DFT results

Pt3TcO6 (#65) was studied in MACE-MPA-0 (machine-learned potential), where its bulk modulus equals 179 GPa.
Within r²SCAN, Os2YGe2 (#139) is found to have a bulk modulus of 162 GPa.
Within r²SCAN, Lu3C2 (#164) (constrained to the Sc3C2 lattice) is found to have a bulk modulus of 109 GPa.
In2Cu4Ca3 (#12) was studied in PET-OMAD-S (machine-learned potential), where its bulk modulus equals 54 GPa.
ZrSn2S6 (R-3) was studied in rVV10, where its bulk modulus equals 35 GPa.
Within MACE-MPA-0 (machine-learned potential), W2ZrTa3C3 (#156) (remark: doubtful: the cell is unstable against strain in DFT) is found to have a bulk modulus of 251 GPa.
Within GGA-PBEsol, PbIn3Ru2 (#53) is found to have a bulk modulus of 106 GPa.
Within GGA-PBEsol, SrSi4O9 (P-6c2) is found to have a bulk modulus of 139 GPa.
Ta2Sn3Zr3N2 (#69) was studied in PET-OMAD-S (machine-learned potential), where its bulk modulus equals 137 GPa.
Within PET-MAD-S 1.6 (machine-learned potential), Pt2La3CaSi2 (#1) is found to have a bulk modulus of 65 GPa.
GaAu4Y (#65) was studied in r²SCAN, where its bulk modulus equals 125 GPa.
Within LDA, IrTi3 (#123) is found to have a bulk modulus of 194 GPa.
Sr4As2O (#107) was studied in GGA-PBEsol, where its bulk modulus equals 51 GPa.
Within PET-OMat-S (machine-learned potential), Pd2MnTa (#139) (remark: not the ground state) is found to have a bulk modulus of 134 GPa.
Hf2ScAs (#63) was studied in MACE-MPA-0 (machine-learned potential), where its bulk modulus equals 98 GPa.
Within GGA-PBEsol, Ni2PdSc3 (#123) is found to have a bulk modulus of 121 GPa.
Hg4CdSe3Te2 (#8) was studied in Stillinger-Weber (force field), where its bulk modulus equals 47 GPa.
WHf2C2N (#44) was studied in PET-MAD-S 1.6 (machine-learned potential), where its bulk modulus equals 259 GPa.
Within PET-OMat-S (machine-learned potential), Er2SbSe (R-3m) is found to have a bulk modulus of 66 GPa.
Within GGA-PBEsol, LuCaNaF6 (#143) is found to have a bulk modulus of 89 GPa.
Within r²SCAN, Mn5Pd (P-62m) is found to have a bulk modulus of 288 GPa.
Within PET-OMat-S (machine-learned potential), Mn3MgTe4 (#215) (remark: not the ground state) is found to have a bulk modulus of 38 GPa.
NaCl-type YS was studied in HSE06, where its bulk modulus equals 101 GPa. In the lab, it shows a bulk modulus of 96.95 GPa.
Within PET-OMat-S (machine-learned potential), Ni2Pd5Fe2Si (#123) is found to have a bulk modulus of 155 GPa.
AlZn2AgSc4 (#12) (chemically ordered, C2/m) was studied in PET-MAD-S 1.6 (machine-learned potential), where its bulk modulus equals 74 GPa.
Au2SnBi (P3m1) was studied in SevenNet-l3i5 (machine-learned potential), where its bulk modulus equals 71 GPa.
Within GGA-PBEsol, SnZrMg2O6 (#146) is found to have a bulk modulus of 163 GPa.
Sr2ZrSnO6 (C2/m) was studied in SevenNet-0 (machine-learned potential), where its bulk modulus equals 147 GPa.
MgBa5 (#123) was studied in PET-OMat-S (machine-learned potential), where its bulk modulus equals 9 GPa.
AlSc4SeS2 (#10) was studied in r²SCAN, where its bulk modulus equals 84 GPa.
Within r²SCAN, AgNiSn (F-43m) is found to have a bulk modulus of 106 GPa.
Within PET-OMat-S+D3(BJ) (machine-learned potential), Sb2TeSeS (#12) is found to have a bulk modulus of 31 GPa.